Computed values

Task: estimate the r²SCAN+rVV10 result for monoclinic (P21/c) Hf0.5Zr0.5O2 with N on 1.56% of the anion sites and F on 1.56% of the anion sites (unstressed, disorder represented by a single Hf16Zr16O62NF quasirandom cell).
Answer: β angle 99.3 ° and cell volume normalized per cation site 34.74 Å³

Task: estimate the r²SCAN+rVV10 result for monoclinic (P21/c) Hf0.5Zr0.5O2 with Nd on 12.5% of the cation sites and compensating vacancies on 3.12% of the O sites (stress-free, one quasi-random Hf14Zr14Nd4O62 cell).
Answer: β angle 98.5 ° and cell volume normalized per cation site 35.75 Å³

Q: What does r²SCAN+rVV10 give for La/Ta co-substituted HfO2 (monoclinic, P21/c) with cation fractions of 6.25% and 6.25%, respectively (unstressed, disorder represented by a single Hf28La2Ta2O64 quasirandom cell)?
A: The β angle is 98.8 ° and the cell volume normalized per cation site is 34.86 Å³.

Q: What does r²SCAN+rVV10 give for monoclinic (P21/c) ZrO2 with Mg on 3.12% of the cation sites and compensating vacancies on 1.56% of the O sites (clamped to the polar phase's (001) plane at -1% biaxial strain, in its own lowest orientation, one quasi-random Zr31MgO63 cell)?
A: The β angle is 98.3 °, the cell volume normalized per cation site is 34.40 Å³ and the mean in-plane stress (tensile positive) is -5.1 GPa.

Q: What does r²SCAN+rVV10 give for Sn-substituted HfO2 (monoclinic, P21/c) with a Sn cation fraction of 3.12% (unstressed, disorder represented by a single Hf31SnO64 quasirandom cell)?
A: The β angle is 99.2 ° and the cell volume normalized per cation site is 34.26 Å³.

Q: What does r²SCAN+rVV10 give for monoclinic P21/c ZrO2 with 3.12% cation-site Be doping and 1.56% of O sites vacant for charge compensation (unstressed, disorder represented by a single Zr31BeO63 quasirandom cell)?
A: The β angle is 99.1 ° and the cell volume normalized per cation site is 35.03 Å³.

Task: estimate the r²SCAN+rVV10 result for monoclinic (P21/c) Hf0.5Zr0.5O2 with V on 12.5% of the cation sites and N on 6.25% of the anion sites (stress-free, one quasi-random Hf14Zr14V4O60N4 cell).
Answer: β angle 98.3 ° and cell volume normalized per cation site 34.50 Å³

Q: What does r²SCAN+rVV10 give for Y/Ta co-substituted ZrO2 (monoclinic, P21/c) with cation fractions of 12.5% and 12.5%, respectively (unstressed, disorder represented by a single Zr24Y4Ta4O64 quasirandom cell)?
A: The β angle is 98.9 ° and the cell volume normalized per cation site is 35.13 Å³.

Task: estimate the r²SCAN+rVV10 result for monoclinic (P21/c) HfO2 with Bi on 12.5% of the cation sites and compensating vacancies on 3.12% of the O sites (stress-free, one quasi-random Hf28Bi4O62 cell).
Answer: β angle 98.8 ° and cell volume normalized per cation site 35.68 Å³

Task: estimate the r²SCAN+rVV10 result for monoclinic P21/c HfO2 with 12.5% cation-site Gd doping and 3.12% of O sites vacant for charge compensation (unstressed, disorder represented by a single Hf28Gd4O62 quasirandom cell).
Answer: β angle 98.8 ° and cell volume normalized per cation site 35.13 Å³

Q: What does r²SCAN+rVV10 give for monoclinic P21/c ZrO2 with 3.12% cation-site Ca doping and 1.56% of O sites vacant for charge compensation (lattice-matched to the polar phase's (001) plane under 0% biaxial strain, own minimum-energy orientation, cation disorder from a single Zr31CaO63 SQS)?
A: The β angle is 98.6 °, the cell volume normalized per cation site is 34.93 Å³ and the mean in-plane stress (tensile positive) is -1.0 GPa.

Task: estimate the r²SCAN+rVV10 result for monoclinic (P21/c) Hf0.5Zr0.5O2 with La on 6.25% of cation sites and F on 3.12% of anion sites (unstressed, disorder represented by a single Hf15Zr15La2O62F2 quasirandom cell).
Answer: β angle 98.8 ° and cell volume normalized per cation site 35.53 Å³